DFT results

PtHfTeSe6 (P3m1) / r2SCAN+rVV10 / magnetic moment per atom 0.0 μB per atom
ordered In0.5Al1.5O3 (Pbcn) / r²SCAN / magnetic moment per atom 0.0 μB per atom
ZnNbN (P3m1) / r²SCAN / magnetic moment per atom 0.0 μB per atom
FeAl2Ge (Pna21) / r²SCAN / magnetic moment per atom 0.0 μB per atom
InVO4 (indium orthovanadate) (I41/a) / r²SCAN / magnetic moment per atom 0.0 μB per atom
LiAg2VO4 (Pna21) / r²SCAN / magnetic moment per atom 0.0 μB per atom
PtWSe3 (P-1) / r2SCAN+rVV10 / magnetic moment per atom 0.0 μB per atom
LiNiAl2O4 (C2/m) / r2SCAN+U / magnetic moment per atom 0.0 μB per atom
VMoN2 (P63/mmc) / r²SCAN / magnetic moment per atom 0.0 μB per atom
LaTiAs2 (P3) / r2SCAN+rVV10 / magnetic moment per atom 0.0 μB per atom
CrTc2O2F7 (C2/c) / r2SCAN+U / magnetic moment per atom 0.0 μB per atom
NiZnAs (F-43m) / r2SCAN+rVV10 / magnetic moment per atom 0.0 μB per atom
Pt2CoAl (P4/mmm) / r²SCAN / magnetic moment per atom 0.0 μB per atom
BaFe2TiO6 (C2) / r2SCAN+U / magnetic moment per atom 0.0 μB per atom
U2Co2Al (P4/mbm) / r²SCAN / magnetic moment per atom 0.6 μB per atom
Cs2KOsO6 (Fmm2) / HSE / magnetic moment per atom 0.1 μB per atom
La2MgMoO6 (P21/c) / r²SCAN / magnetic moment per atom 0.0 μB per atom
Mo3PN4 (P63/mcm) / r2SCAN+rVV10 / magnetic moment per atom 0.0 μB per atom
GdZrO4 (P-1) / r²SCAN (remark: the magnetic order is undecided) / magnetic moment per atom 0.2 μB per atom
Ag2ZrGa (Pmm2) / r²SCAN / magnetic moment per atom 0.0 μB per atom
LiZn2ScS4 (P-3m1) / r2SCANh / magnetic moment per atom 0.0 μB per atom
LaFe2Co11 (P4/mbm) / r²SCAN / magnetic moment per atom 1.8 μB per atom
Ba3YN3 (P1) / r²SCAN (remark: the magnetic order is undecided) / magnetic moment per atom 0.0 μB per atom
AlZr2Se6 (P21/m) / r2SCAN+rVV10 / magnetic moment per atom 0.0 μB per atom
Li7O3 (R-3) / r²SCAN / magnetic moment per atom 0.0 μB per atom
SiP2N4S (P21) / r2SCAN+rVV10 / magnetic moment per atom 0.0 μB per atom
Tl2Ba2GeSe5 (I4/m) / r²SCAN / magnetic moment per atom 0.0 μB per atom
AgCuO (Cmme) / r²SCAN / magnetic moment per atom 0.0 μB per atom
MgInSi (P-1) / r²SCAN / magnetic moment per atom 0.0 μB per atom
Cr3O4 (trichromium tetroxide) (I41/amd) / r2SCANh (remark: the magnetic order is undecided) / magnetic moment per atom 0.0 μB per atom
Zr3TaMo2B2N4 (Amm2) / r²SCAN / magnetic moment per atom 0.0 μB per atom
W2Te3 (Cm) / r2SCAN+rVV10 / magnetic moment per atom 0.0 μB per atom